Relaxed structures from a DFT study of the P vacancy at the In core of the 30° Shockley partial in InP (F-43m)

They can include metastable forms and reference structures, such as a clean host or a free molecule. Learned potentials proposed many of the starting structures, and made any amorphous part.

The defect in the dipole's cell (In288P287, charge +3), relaxed in r2SCAN:
575
Lattice="22.3452 -20.4671 0.9988 21.172 20.4671 -0.9253 0 0 16.707" pbc="T T T"
P 13.002 9.78 -0.401
P 27.515 9.781 -0.251
In 15.424 10.636 -0.293
In 29.912 10.638 -0.336
P 15.448 13.218 -0.287
P 17.895 6.391 -0.224
P 25.148 6.376 -0.178
In 20.313 7.229 -0.184
In 27.546 7.231 -0.236
P 20.282 9.786 -0.213
In 22.697 10.629 -0.204
P 22.694 13.186 -0.18
In 25.102 14.034 -0.208
In 17.878 14.065 -0.211
P 22.819 2.97 -0.086
In 17.971 3.837 -0.143
In 25.217 3.824 -0.107
P 17.919 16.635 -0.148
P 25.121 16.589 -0.133
In 20.36 17.486 -0.098
In 15.864 0.442 0.044
P 13.524 -0.478 0.142
P 20.561 -0.424 0.058
In 22.967 0.419 0.056
P 18.303 -3.821 0.209
In 20.71 -2.976 0.181
In 13.549 -3.032 0.291
In 28.003 -2.994 0.263
P 30.517 -7.247 0.405
P 32.95 -3.774 0.402
In 11.175 -6.56 0.479
In 32.93 -6.368 0.503
P 11.225 -4.047 0.489
P 8.739 -7.289 0.617
In 6.342 -3.013 0.728
In 35.367 -2.973 0.81
P 6.376 -0.449 0.861
P 42.829 -0.416 1.038
In 4.042 0.464 0.972
P 35.703 -0.425 1.135
In 40.409 0.446 1.052
P 4.399 2.996 1.231
In 6.855 3.823 1.299
P 6.915 6.38 1.419
In 35.983 3.96 1.473
P 35.975 6.488 1.545
P 9.966 -0.637 1.627
In 33.545 0.668 1.646
In 9.354 7.186 1.621
P 11.892 2.918 1.719
P 33.572 3.153 1.729
In 31.156 7.276 1.718
P 31.14 9.818 1.736
In 11.787 10.642 1.671
P 14.244 6.379 1.769
P 28.77 6.394 1.848
P 16.646 9.796 1.806
In 26.31 10.629 1.844
In 14.303 3.819 1.851
In 28.81 3.846 1.9
P 21.528 6.379 1.913
In 16.665 7.231 1.85
In 23.937 7.226 1.909
P 23.903 9.781 1.883
In 19.068 10.64 1.866
P 19.077 13.205 1.88
P 26.302 13.183 1.868
In 21.498 14.05 1.91
P 19.191 2.979 1.967
P 26.435 2.966 1.989
In 21.602 3.825 1.991
P 21.544 16.611 1.983
In 23.963 17.471 1.974
P 24.218 -0.437 2.144
In 12.24 0.406 2.144
In 26.616 0.419 2.126
In 21.928 -16.615 2.222
P 16.961 -0.421 2.193
P 31.389 -0.438 2.177
In 19.363 0.43 2.152
P 19.508 -17.477 2.259
P 22 -14.058 2.321
In 24.42 -13.21 2.333
In 22 -6.382 2.344
P 21.939 -3.828 2.274
In 17.106 -2.974 2.302
In 24.35 -2.99 2.29
In 17.217 -13.156 2.381
P 24.443 -10.65 2.37
P 17.206 -10.612 2.417
In 19.618 -9.774 2.369
In 26.864 -9.812 2.421
P 19.588 -7.222 2.357
P 26.857 -7.248 2.396
In 14.754 -6.393 2.443
P 14.711 -3.84 2.406
P 29.246 -3.839 2.385
In 29.276 -6.41 2.476
In 9.958 -3.101 2.471
In 31.666 -2.999 2.453
P 31.719 -10.702 2.568
In 12.374 -9.802 2.563
P 12.357 -7.259 2.604
P 34.153 -7.242 2.61
In 7.533 -6.441 2.713
In 36.58 -6.417 2.803
P 7.554 -3.89 2.767
In 7.809 0.423 2.793
P 36.637 -3.843 2.864
In 39.082 -3 2.964
P 2.921 -0.435 3.066
In 0.526 0.439 3.094
P 39.281 -0.44 3.181
In 36.941 0.504 3.227
P 8.129 2.921 3.372
P 37.102 3.034 3.551
In 10.589 3.712 3.746
P 10.58 6.298 3.731
In 34.78 7.293 3.658
In 32.326 3.956 3.831
P 32.366 6.478 3.811
In 12.997 7.195 3.839
P 13.001 9.773 3.777
In 29.93 10.649 3.837
In 27.556 7.24 3.94
P 27.527 9.792 3.924
In 15.424 10.623 3.889
P 15.45 13.195 3.894
P 15.531 2.97 3.977
P 29.997 3.003 4.019
In 17.957 3.819 4.037
P 17.888 6.379 3.951
P 25.158 6.379 3.997
In 20.306 7.226 3.992
P 20.28 9.787 3.957
In 22.696 10.635 3.97
P 22.705 13.197 3.99
In 17.876 14.038 3.975
In 25.118 14.052 3.966
P 17.932 16.603 4.049
P 25.174 16.614 4.036
P 22.828 2.971 4.088
In 25.223 3.826 4.072
In 20.36 17.462 4.085
P 20.609 -0.43 4.227
In 15.669 0.425 4.244
In 23.005 0.422 4.225
In 30.133 0.473 4.231
P 23.113 -17.477 4.307
In 25.542 -16.618 4.322
P 27.788 -0.457 4.26
In 18.348 -16.59 4.363
P 25.619 -14.062 4.425
In 20.807 -13.19 4.415
P 23.21 -7.237 4.44
In 18.38 -6.383 4.448
P 18.324 -3.831 4.384
P 25.573 -3.844 4.398
In 20.726 -2.982 4.357
In 27.989 -3.012 4.449
P 13.227 -0.434 4.369
P 18.392 -14.039 4.457
In 28.046 -13.224 4.498
P 28.081 -10.66 4.521
P 20.814 -10.635 4.455
In 16.003 -9.782 4.519
In 23.23 -9.794 4.455
P 15.976 -7.236 4.514
In 25.627 -6.404 4.472
In 13.476 -2.983 4.473
P 13.601 -10.642 4.618
In 30.507 -9.827 4.637
P 30.517 -7.248 4.582
P 32.965 -3.782 4.583
In 11.111 -6.352 4.666
In 32.935 -6.377 4.676
P 11.055 -3.764 4.682
P 8.735 -7.267 4.792
In 6.424 -3.003 4.894
In 35.411 -3.013 4.954
P 6.705 -0.442 4.983
In 4.257 0.423 5.108
P 42.853 -0.444 5.245
P 35.67 -0.437 5.279
In 40.483 0.449 5.29
P 4.43 2.976 5.394
In 6.875 3.804 5.455
P 6.924 6.367 5.582
In 35.983 3.946 5.674
P 35.978 6.474 5.737
In 9.357 7.185 5.789
In 11.788 10.641 5.845
In 33.533 0.679 5.888
P 11.841 2.882 5.926
P 33.565 3.159 5.92
P 14.23 6.353 5.95
In 31.151 7.278 5.925
P 31.138 9.819 5.917
In 14.274 3.787 6.039
P 28.762 6.401 6.033
In 16.656 7.209 6.028
P 16.646 9.774 5.983
In 19.068 10.623 6.044
In 26.307 10.623 6.019
P 26.293 13.176 6.047
P 19.198 2.979 6.14
In 28.793 3.858 6.114
P 21.529 6.379 6.087
In 23.938 7.223 6.083
P 23.9 9.778 6.057
P 19.087 13.187 6.059
In 21.506 14.04 6.086
In 23.975 17.474 6.136
P 26.423 2.964 6.175
In 21.608 3.823 6.166
P 21.559 16.601 6.158
P 16.983 -0.431 6.291
P 24.193 -0.442 6.342
P 31.376 -0.445 6.349
In 19.381 0.429 6.289
In 26.584 0.417 6.346
P 19.507 -17.47 6.444
In 21.926 -16.607 6.403
P 21.997 -14.053 6.498
In 24.415 -13.201 6.511
P 24.44 -10.644 6.546
P 19.583 -7.227 6.541
In 21.995 -6.388 6.525
P 14.712 -3.85 6.532
P 21.932 -3.833 6.46
In 17.106 -2.982 6.459
In 24.341 -2.995 6.472
In 17.219 -13.165 6.561
P 17.204 -10.62 6.603
In 19.615 -9.779 6.55
In 26.862 -9.811 6.6
P 26.855 -7.248 6.573
In 14.758 -6.401 6.601
P 29.243 -3.842 6.565
In 31.666 -3.007 6.624
In 12.104 0.398 6.563
P 31.721 -10.703 6.742
In 12.374 -9.811 6.699
P 12.359 -7.268 6.693
In 29.275 -6.412 6.652
P 34.154 -7.243 6.788
In 7.525 -6.455 6.898
In 9.921 -3.1 6.909
In 36.582 -6.42 6.972
P 7.521 -3.908 6.984
P 36.642 -3.844 7.046
In 39.086 -3.004 7.141
P 2.976 -0.43 7.17
In 0.587 0.44 7.237
In 7.665 0.438 7.218
P 39.27 -0.442 7.366
In 36.911 0.487 7.397
P 8.082 2.956 7.572
P 9.923 -0.628 7.733
P 37.096 3.018 7.75
In 34.766 7.31 7.843
In 10.556 3.73 7.941
P 10.57 6.31 7.909
P 32.37 6.446 7.999
In 12.993 7.195 8.015
P 13.002 9.773 7.951
In 29.91 10.636 8.014
In 32.351 3.907 8.074
P 17.895 6.389 8.13
In 27.545 7.23 8.131
P 20.281 9.784 8.139
P 27.513 9.78 8.104
In 15.429 10.611 8.063
In 22.696 10.627 8.149
P 15.464 13.185 8.056
In 25.101 14.033 8.145
P 15.56 2.975 8.15
P 30.001 2.998 8.201
In 17.973 3.835 8.21
P 25.147 6.372 8.178
In 20.314 7.226 8.169
P 22.693 13.185 8.173
In 17.891 14.032 8.15
P 17.95 16.599 8.219
P 25.119 16.588 8.22
P 22.82 2.967 8.271
In 25.219 3.82 8.263
In 20.385 17.463 8.262
P 20.565 -0.425 8.415
P 27.822 -0.447 8.441
In 15.865 0.441 8.396
In 22.974 0.416 8.42
In 30.19 0.47 8.448
P 23.127 -17.476 8.477
In 18.337 -16.598 8.55
In 25.557 -16.62 8.484
In 20.709 -2.978 8.536
P 13.523 -0.478 8.495
P 25.624 -14.063 8.591
P 18.394 -14.047 8.637
In 20.807 -13.195 8.595
P 20.816 -10.641 8.633
In 23.231 -9.797 8.634
P 23.211 -7.24 8.617
In 18.367 -6.378 8.627
In 25.626 -6.403 8.648
P 18.302 -3.824 8.563
P 25.573 -3.844 8.574
In 13.548 -3.032 8.644
In 27.983 -3 8.626
In 28.055 -13.236 8.666
P 28.083 -10.669 8.695
In 15.989 -9.776 8.697
P 15.957 -7.225 8.696
P 13.576 -10.612 8.797
In 30.508 -9.831 8.812
P 30.518 -7.251 8.757
In 11.173 -6.56 8.831
In 32.933 -6.37 8.849
P 11.223 -4.047 8.841
P 32.968 -3.775 8.757
P 8.737 -7.291 8.967
In 6.341 -3.013 9.08
In 35.412 -2.965 9.111
P 6.376 -0.45 9.216
In 4.042 0.464 9.33
P 35.584 -0.4 9.425
P 42.923 -0.442 9.415
In 40.542 0.432 9.445
P 4.398 2.996 9.585
In 6.854 3.821 9.652
P 6.914 6.378 9.773
In 35.917 3.929 9.869
P 35.979 6.461 9.906
P 9.965 -0.636 9.978
In 9.354 7.182 9.974
In 11.786 10.633 10.022
P 11.891 2.917 10.072
P 33.561 3.046 10.126
P 14.243 6.377 10.122
In 31.147 7.29 10.09
P 31.136 9.83 10.091
In 14.303 3.818 10.204
P 28.768 6.39 10.212
In 16.666 7.225 10.207
P 16.648 9.789 10.168
P 23.903 9.78 10.237
In 19.071 10.629 10.225
In 26.309 10.63 10.199
P 19.084 13.194 10.247
P 26.301 13.183 10.221
P 19.191 2.979 10.322
In 21.602 3.824 10.348
In 28.821 3.838 10.315
P 21.527 6.379 10.268
In 23.936 7.224 10.265
In 21.505 14.042 10.271
In 23.971 17.467 10.334
P 26.439 2.964 10.357
P 21.554 16.602 10.351
P 16.961 -0.421 10.547
P 24.22 -0.436 10.515
P 31.405 -0.424 10.531
In 12.239 0.406 10.496
In 19.364 0.43 10.506
In 26.623 0.416 10.529
P 19.517 -17.484 10.62
In 21.937 -16.615 10.579
P 21.937 -3.83 10.629
In 24.347 -2.99 10.649
P 22 -14.061 10.674
In 17.215 -13.169 10.735
In 24.421 -13.213 10.686
P 24.439 -10.654 10.723
In 19.616 -9.779 10.723
P 26.849 -7.255 10.748
P 19.587 -7.227 10.711
In 21.998 -6.385 10.699
P 29.227 -3.85 10.738
In 17.107 -2.974 10.656
P 17.205 -10.623 10.771
In 26.859 -9.817 10.773
In 14.753 -6.392 10.796
In 29.265 -6.415 10.819
P 14.711 -3.838 10.759
In 9.957 -3.1 10.823
In 31.626 -2.962 10.758
P 31.718 -10.705 10.921
In 12.372 -9.798 10.915
In 33.691 0.601 10.92
P 12.356 -7.255 10.956
P 34.149 -7.247 10.962
In 36.591 -6.465 11.133
In 7.532 -6.44 11.064
P 7.553 -3.889 11.119
In 7.81 0.423 11.148
P 36.665 -3.863 11.173
In 37.113 0.567 11.219
In 39.12 -3.036 11.324
P 2.938 -0.439 11.435
In 0.551 0.44 11.488
P 39.345 -0.477 11.557
P 8.129 2.921 11.726
P 37.096 3.002 11.935
In 34.77 7.304 12.002
In 10.59 3.712 12.1
P 10.58 6.298 12.085
P 13.001 9.775 12.131
In 32.396 3.971 12.204
P 32.363 6.495 12.17
In 12.998 7.195 12.193
In 15.424 10.624 12.247
In 29.926 10.659 12.19
P 15.53 2.97 12.33
P 17.888 6.378 12.309
In 20.306 7.224 12.348
In 27.555 7.243 12.299
P 20.283 9.785 12.317
P 27.526 9.795 12.279
In 22.698 10.633 12.327
P 15.447 13.203 12.252
In 17.88 14.034 12.338
In 25.121 14.052 12.322
P 22.828 2.973 12.445
P 30.059 2.973 12.382
In 17.955 3.819 12.392
In 25.225 3.827 12.434
P 25.157 6.38 12.353
P 22.709 13.194 12.351
P 17.935 16.601 12.426
P 25.179 16.613 12.397
In 20.365 17.467 12.447
P 20.607 -0.429 12.584
P 27.857 -0.433 12.644
In 15.668 0.426 12.596
In 23.002 0.423 12.587
P 23.118 -17.474 12.668
In 18.345 -16.602 12.725
In 25.547 -16.618 12.679
P 18.325 -3.829 12.738
In 20.727 -2.981 12.712
P 13.225 -0.432 12.721
In 30.263 0.418 12.662
P 25.619 -14.062 12.78
P 18.393 -14.049 12.81
In 20.808 -13.194 12.769
P 20.815 -10.638 12.809
In 23.231 -9.793 12.809
P 23.213 -7.235 12.794
In 18.382 -6.381 12.801
In 25.63 -6.398 12.827
P 25.581 -3.839 12.752
In 13.475 -2.982 12.826
In 27.993 -2.986 12.807
In 28.045 -13.227 12.853
P 28.075 -10.663 12.874
In 16.006 -9.778 12.869
P 30.492 -7.261 12.933
P 15.978 -7.232 12.866
P 32.872 -3.805 12.927
P 13.604 -10.631 12.966
In 30.501 -9.84 12.991
In 32.903 -6.419 13.027
In 11.111 -6.348 13.018
P 11.055 -3.76 13.034
P 8.733 -7.258 13.145
In 6.427 -3.004 13.25
In 35.336 -3.403 13.252
P 6.713 -0.443 13.341
In 4.267 0.423 13.474
P 42.825 -0.438 13.613
In 40.451 0.465 13.71
In 34.175 0.524 13.798
P 4.434 2.976 13.752
In 6.878 3.806 13.81
P 6.926 6.369 13.936
In 35.933 3.986 14.085
P 35.99 6.506 14.073
In 9.359 7.186 14.144
P 33.604 3.034 14.228
In 11.789 10.642 14.201
P 11.841 2.883 14.28
P 14.23 6.355 14.304
In 31.146 7.299 14.268
P 16.645 9.782 14.342
P 31.135 9.836 14.27
In 14.275 3.788 14.393
In 28.824 3.843 14.437
P 21.529 6.38 14.442
P 28.767 6.395 14.383
In 16.655 7.214 14.383
In 23.937 7.225 14.437
P 23.902 9.779 14.413
In 19.069 10.626 14.402
In 26.308 10.625 14.373
P 19.086 13.191 14.422
P 26.296 13.177 14.403
In 21.506 14.045 14.442
P 19.196 2.979 14.494
P 26.44 2.969 14.528
In 21.604 3.825 14.519
P 21.558 16.606 14.52
In 23.975 17.476 14.493
P 16.979 -0.43 14.644
In 19.375 0.43 14.641
P 24.205 -0.436 14.698
P 31.744 -0.338 14.692
In 26.599 0.419 14.691
P 19.513 -17.458 14.808
In 21.933 -16.601 14.763
P 21.939 -3.828 14.814
In 17.106 -2.98 14.812
In 24.349 -2.989 14.825
P 22 -14.047 14.854
In 17.23 -13.151 14.912
In 24.418 -13.195 14.866
P 24.445 -10.637 14.9
In 19.622 -9.771 14.903
P 19.589 -7.22 14.895
P 26.867 -7.235 14.926
In 22.001 -6.382 14.879
P 14.712 -3.847 14.885
P 29.272 -3.815 14.911
In 12.105 0.4 14.918
P 17.211 -10.607 14.954
In 12.374 -9.804 15.047
In 26.867 -9.8 14.955
P 12.36 -7.262 15.045
In 14.759 -6.398 14.953
In 29.286 -6.387 15.01
In 31.67 -2.883 14.997
P 31.722 -10.701 15.097
P 34.148 -7.236 15.141
In 7.527 -6.454 15.255
In 36.576 -6.407 15.329
P 7.524 -3.908 15.341
In 9.924 -3.1 15.264
P 36.61 -3.781 15.398
In 39.076 -2.926 15.479
P 2.964 -0.428 15.526
In 0.568 0.438 15.604
In 7.671 0.44 15.574
In 36.571 0.522 15.564
P 39.047 -0.366 15.676
P 8.085 2.958 15.927
P 9.926 -0.628 16.09
P 37.108 3.014 16.098
In 34.77 7.327 16.18
In 10.558 3.733 16.296
In 32.388 3.909 16.296
P 10.572 6.314 16.264
P 32.378 6.45 16.326
In 12.995 7.201 16.37
P 15.559 2.975 16.504
P 30.037 2.991 16.533
In 30.265 0.448 16.664
P 23.129 -17.477 16.834
In 25.557 -16.617 16.839
P 27.876 -0.439 16.769
In 18.329 -16.579 16.905
P 25.625 -14.061 16.945
P 25.589 -3.835 16.927
P 18.396 -14.03 16.99
In 20.81 -13.186 16.951
In 28.055 -13.233 17.02
P 28.084 -10.665 17.048
P 20.822 -10.632 16.987
In 15.992 -9.77 17.048
In 23.236 -9.789 16.989
P 15.959 -7.22 17.048
P 23.22 -7.232 16.971
In 18.369 -6.375 16.98
In 25.635 -6.395 17.003
P 13.577 -10.598 17.145
In 30.508 -9.827 17.167
